First-principles data

Compound; Symmetry; Case; Functional; Remark; Result
Ru2Al3; I4/mmm, No. 139; Mg substitutional on Ru (Mg(Ru)); r²SCAN; -; "Bader charge on Mg 1.57 e; Mg site moment, m(Mg) 0 μ_B; relaxation volume 7.1 Å3; shortest magnesium-aluminum distance 2.70 Å; shortest magnesium-ruthenium distance 2.76 Å"
wurtzite gallium nitride; P63mc, No. 186; Ir substitutional on Ga (Ir(Ga)), charge +2, atom: Ga with 4 N at 1.92 to 2.02 Å, 3.2 Å from the defect; r²SCAN ΔSCF; such values missed their lab check, which had only other elements; "binding-energy shift of the Ga 2p photoemission peak from its position in the defect-free material 0.84 eV; Ga 2p BE shift due to initial-state effects, relative to the perfect lattice 0.93 eV; final-state relaxation contribution to the Ga 2p BE shift from the perfect-lattice value -0.09 eV"